{"compound": "4H-SiC", "space_group": "P63mc", "system": "Al on Si's site next to B on C's site, 4H polytype, charge -1, spin 1/2, on the hexagonal site of Si and the quasi-cubic site of C, about Cs symmetry, nucleus: C with 4 Si at 1.88 to 1.90 Å, 2.99 Å from the atom with the most spin", "method": "r²SCAN on HSE06 geometries", "remark": "in a test radical the isotropic part was over 25% off the all-electron value", "¹³C Fermi contact term a [MHz]": 17.1, "dipolar ¹³C hyperfine coupling constant T (A∥ = a_iso + 2T) [MHz]": 4.18}
{"compound": "C", "space_group": "Fd-3m", "system": "Pd on C's site, charge -2, spin 1, about C3v symmetry, nucleus: C with 4 C at 1.54 to 1.57 Å, 2.91 Å from the atom with the most spin, mean of 6 alike", "method": "HSE", "¹³C Fermi contact term a [MHz]": 6.31, "dipolar ¹³C hyperfine coupling constant T (A∥ = a_iso + 2T) [MHz]": 0.61, "spin-up minus spin-down electron count in the atom's Voronoi cell [electrons]": 0.012, "atomic s spin population ρs (PAW sphere) [electrons]": 0.002, "local p-channel spin population (PAW-sphere projection) [electrons]": 0.005}